First-principles data

TaC (R3m) / rev-vdW-DF2 / volumetric mass density 12.38 g cm⁻³ / mean nearest-neighbour distance 2.087 Å / a-axis length 3.198 Å / unit cell dimension c 17.53 Å / mean bond length between the Ta site and its 3 nearest neighbours 2.107 Å [expt.: TaC (cubic, Fm-3m): density 14.4 g/cm³ (theoretical)]
rhombohedral ordered MnZr0.5Ti0.5O3 (R3, #146) / SevenNet-l3i5 (machine-learned potential) (remark: without LO-TO splitting) / highest phonon wavenumber at q = 0 (without LO–TO splitting) 631 cm⁻¹
trigonal MoHfCN (P3m1, #156) / GGA-PBEsol / formation energy per atom -0.75 eV atom⁻¹
monoclinic Ge3N2P2 (Pm, #6), under biaxial strain of -2% in the (001) plane / GGA-PBE / a-axis length 7.730 Å / cell parameter along the b axis 3.207 Å / unit cell dimension c 9.409 Å / volumetric mass density 4.509 g cm⁻³ / mean nearest-neighbour distance 2.018 Å / shortest P–X distance (X in the first shell) 2.215 Å
monoclinic Cd2Sb2O7 (C2/m, #12) / GGA-PBEsol / hole effective mass (harmonic mean over directions) 1.933 m₀
ordered WS0.5Se1.5, 2D sheet, +1.6% in-plane uniaxial strain perpendicular to the shortest lattice vector / HSE06@PBE / theoretical E_gap 1.96 eV
orthorhombic MoTi3CN3 (Amm2, #38) / DFT-LDA (remark: doubtful: it includes the strain energy of another functional's geometry) / formation energy per atom -1.55 eV atom⁻¹
orthorhombic ordered Sn0.5Ge0.5S (Pmc2_1, #26) / rVV10 / volume per atom 24.0 Å³/atom
FeVBr6, 2D sheet, strained +1.6% along both in-plane axes / GGA-PBEsol (remark: not the ground state) / DOS within ~0.2 eV of E_F 1.473 states/eV per atom / spin polarisation near the Fermi level 15.05 % / largest on-site spin moment 3.589 μ_B / E(ε) − E(0) 1.989 meV per atom / avg. in-plane σ_2D (tension > 0) 0.480 N/m
monoclinic PbMgCl2Br2 (Cm, #8) / HSE06@PBE / theoretical smallest direct gap 4.629 eV
trigonal CuPtCo (P3m1, #156), under biaxial strain of +0.8% in the (0001) plane / LAK / net spin moment 0.76 Bohr magnetons per atom
cubic S (Pm-3m, #221), +1.5% strain applied along the [111] axis / PET-OMat-S (machine-learned potential) / E(ε) − E(0) 0.637 meV per atom / applied uniaxial stress (σ > 0 for tension) 0.814 GPa
trigonal AlAuS2 (P-3m1, #164) / r²SCAN / theoretical E_gap 0.62 eV
rhombohedral ordered Cs0.5Li0.5Ta0.5Nb0.5O3 (R3m, #160) / DFT-LDA / volume per atom 12.9 Å³/atom
monoclinic ordered Ga0.5Al0.5N (C2/m, #12), constrained to the ScAlN2 lattice / DFT-LDA / theoretical smallest direct gap 1.111 eV
rhombohedral Ti2NiCuO6 (R3, #146) / revPBE / net spin moment 0.30 Bohr magnetons per atom